Q: What does ωB97X-D3(BJ) give for the gas-phase oxidative addition Rh(Me-amd)(CO)2 + CH3OH → RhH(Me-amd)(CH3O)(CO)2 (Me-amd: N,N'-dimethylacetamidinate)?
A: The Rh Hirshfeld charge (first reactant) is 0.22 e, the length of the reacting O–H bond in the second reactant is 0.96 angstrom, the MBO of the reacting O–H bond in reactant 2 is 0.98 and the Hirshfeld (stockholder) charge of oxygen in the second reactant is -0.26 e.

Q: What does ωB97X-D3(BJ) give for the oxidative addition reaction RhCl(CO)<sub>2</sub> + HF → RhHClF(CO)<sub>2</sub> in the gas phase?
A: The Rh Hirshfeld charge (first reactant) is 0.27 e, the length of the reacting F–H bond in the second reactant is 0.93 angstrom, the MBO of the reacting F–H bond in reactant 2 is 0.97 and the Hirshfeld (stockholder) charge of fluorine in the second reactant is -0.22 e.